crystal & case & method & result \\
\hline
the reaction tmm* + O* → CH2C(CH)CH2* + OH* on Ru(0001) & tmm: trimethylenemethane & rev-vdW-DF2 & C-H distance in the transition state (breaking bond) 1.50 Å; H-O distance in the transition state (forming bond) 1.24 Å; magnitude of the transition state's imaginary frequency (rigid slab) 1521 cm-1; net Bader charge on the adsorbate in the transition state -1.20 e; zero-point correction to the forward barrier -0.20 eV \\
the reaction Mo(PhEt)* → Mo(cyclo[C(CHCH3)CHCHCHCHCH])* + H* on Mo(110) & PhEt: ethylbenzene & rev-vdW-DF2 & C-H distance in the transition state (breaking bond) 1.44 Å; magnitude of the transition state's imaginary frequency (rigid slab) 654 cm-1; net Bader charge on the adsorbate in the transition state -1.31 e; zero-point correction to the forward barrier -0.15 eV \\
H-transfer step from adsorbed CH2NC to the Rh(111) surface, CH2NC* → CHNC* + H* & - & rev-vdW-DF2 & C-H distance in the transition state (breaking bond) 1.54 Å; magnitude of the transition state's imaginary frequency (rigid slab) 790 cm-1; net Bader charge on the adsorbate in the transition state -0.48 e; zero-point correction to the forward barrier -0.15 eV \\
H-transfer step from adsorbed CH4 to the Ir(111) surface, CH4* → CH3* + H* & - & rev-vdW-DF2 & C-H distance in the transition state (breaking bond) 1.51 Å; magnitude of the transition state's imaginary frequency (rigid slab) 857 cm-1; net Bader charge on the adsorbate in the transition state 0.06 e; zero-point correction to the forward barrier -0.10 eV \\